Task: estimate the HSE06 on r²SCAN geometries result for a Ga atom (neighbours O at 1.84, 1.87 and 1.87 Å; nearest metal In at 3.03 Å; 1.81 Å from the defect) with the most spin in its sphere at an O vacancy (charge +1; the missing O was bonded to 2 Ga and 1 Zn; nearest metals Ga at 1.8 Å, Ga at 1.9 Å, Zn at 2.2 Å, Zn at 3.6 Å and Zn at 3.7 Å) in a-InGaZnO (In:Ga:Zn = 1:4:1) (remark: not checked against measurements; a learned potential made the glass; this method's Ga and In couplings were 30 to 70% too small in two measured radicals; the isotropic part lacks core polarization; this form is never the stable one in HSE06).
Answer: isotropic ⁶⁹Ga hyperfine coupling 1316 MHz, principal ⁶⁹Ga hyperfine value (smallest in size) 1257 MHz, principal ⁶⁹Ga hyperfine value (middle in size) 1261 MHz and principal ⁶⁹Ga hyperfine value (largest in size) 1429 MHz

Task: estimate the RPBE//rev-vdW-DF2 result for an adlayer of NH on Mo(111) (1.2 nm² cell).
Answer: mean formation energy per adsorbate (0.8 per nm², against NH3(g) and H2(g)) -0.34 eV, mean formation energy per adsorbate (3.3 per nm², against NH3(g) and H2(g)) -0.44 eV, mean formation energy per adsorbate (5.8 per nm², against NH3(g) and H2(g)) -0.32 eV and mean formation energy per adsorbate (7.5 per nm², against NH3(g) and H2(g)) -0.32 eV